MoCl5 adsorbed on a full inhibitor layer of 1,3-dimethylimidazol-2-ylidene (bound by IMe → C5H7N2* + ½ H2; 3.4 per nm²), less one molecule per cell, on clean W(110) (in-plane cell area 1.48 nm²) was studied in r²SCAN+rVV10, where its shortest chlorine–tungsten distance, from the molecule to the surface equals 2.51 angstrom, its elevation of the precursor's Mo above the highest non-hydrogen atom of the undisturbed layer equals -0.3 angstrom and its total Bader charge of the adsorbed molecule equals -1.62 e.
An unsupported (110) film with a thickness of 1.21 nm, made of rhodium [No. 225] (9 ML, T = 300 K, I ∥ [001]) was studied in PBEsol + non-self-consistent spin-orbit coupling on rescaled r²SCAN geometries (remark: not checked against measurements; functionals differ widely on its moments), where its conductance per unit width in the ballistic limit (Fermi energy shifted by -0.2 eV) equals 18.5 G₀/nm, its conductance per unit width in the ballistic limit (Fermi energy shifted by -0.1 eV) equals 20.4 G₀/nm, its conductance per unit width in the ballistic limit (Fermi energy shifted by +0.1 eV) equals 21.9 G₀/nm and its conductance per unit width in the ballistic limit (Fermi energy shifted by +0.2 eV) equals 21.5 G₀/nm.
a wurtzite Al$_{0.67}$Sc$_{0.33}$N(0001) thin-film capacitor with its top and bottom Pt(111) electrodes shorted together (8 cation planes thick, ordered alloy with zigzag chains of the rarer cation, fcc Pt strained to fit the film, abrupt single-domain model, with 1/3 N removed and 1/3 O added for each outermost cation at its top interface, at the bottom electrode) was studied in r²SCAN+rVV10 (remark: this method missed its lab check; includes any change in the interface's bonding), where its Φ$_{n}$(P away from electrode) − Φ$_{n}$(P toward electrode) equals -0.41 eV, its change in electron Schottky barrier height on polarization reversal, scaled to a thick film (P away from minus toward the electrode) equals -0.41 eV and its effective interfacial screening length equals -0.017 angstrom.
Within HSE06 ΔSCF on r²SCAN geometries, a Zn atom (neighbours O at 1.97, 1.98 and 2.01 Å; H at 1.67 Å; nearest metal Zn at 2.69 Å; 1.67 Å from the defect) at interstitial H (charge -1; as H on metal; nearest metals Zn at 1.7 Å, Zn at 1.7 Å, Zn at 2.6 Å, Zn at 2.6 Å and Zn at 2.7 Å) in amorphous ternary oxide containing indium and zinc in a mole ratio of 1 to 3 (remark: not checked against measurements; a learned potential made the glass; usually not the lowest form at this charge; without the cell's charged background, about 0.2 eV higher per unit of positive charge) is found to have a ΔE$_{B}$(Zn 2p) with respect to the pristine-film Zn average of 0.10 eV.
Within optB88-vdW//r²SCAN+rVV10, (cyclopentadienyl)trimethoxohafnium adsorbed on a full inhibitor layer of bis(dimethylamino)dimethylsilane (bound by SiMe2(NMe2)2 → SiC6H17N2* + ½ H2; 1.9 per nm²) on clean Ru(0001) (in-plane cell area 1.57 nm²) (remark: not checked against measurements) is found to have a molecular adsorption energy, E(surface + molecule) − E(surface) − E(molecule) of -0.91 eV.
The reaction SiH4(g) + Cl* → SiH3* + HCl(g) (exchange with a surface group; the two bonds swap partners) at a surface Ge atom on Cl-terminated Ge(001)-(2×1) (in-plane supercell area 2.56 nm²) was studied in HSE06-D3(BJ)//r²SCAN+rVV10 (remark: not checked against measurements), where its adsorption energy before reaction (negative if bound) equals -0.17 eV, its reaction energy from separated reactants to separated products equals 0.03 eV, its ΔE$_{rxn}$ from the separated reactants to the adsorbed products, prior to desorption equals -0.09 eV and its product desorption energy equals 0.13 eV.
Zr-substituted perovskite SrTiO$_{3}$ (1 Zr on Ti sites per 4 formula units) ((110) epi film, biaxial strain -2%, SG P1, pc axes a ≤ b, single domain, 0 K, const. strain) was studied in GGA-PBEsol (remark: the same calculation in r2SCAN+rVV10 missed its lab check; for one orientation of the dopants; the cell is polar, so this may be a frozen ferroelectric's response; omits the quantum motion that keeps real SrTiO3 non-polar), where its lowest principal static k-value equals 65.3, its middle eigenvalue of ε$_{static}$ equals 94.1 and its static dielectric constant ε$_{s}$ (largest principal component) equals 187.
The reaction O-H* + MoCp2H2 → O-MoH(C5H5)2* + H2 (MoCp2H2 = bis(cyclopentadienyl)dihydridomolybdenum) at a full inhibitor layer of bis(dimethylamino)dimethylsilane (bound by SiMe2(NMe2)2 + H* → SiC4H12N* + C2H7N; 2.1 per nm²), less one molecule per cell, on a-SiO$_{2}$ with a surface OH coverage of 4.1 per nm² (in-plane cell area 1.45 nm²) was studied in ωB97M-V//r²SCAN+rVV10 (remark: not checked against measurements; one patch of a glass that a learned potential made; the reference layer relaxed to a lower form; the slab has a lower form), where its final-state energy with products adsorbed, relative to reactants at infinite separation equals -0.36 eV and its reaction energy from the separated reactants to the separated products equals -0.27 eV.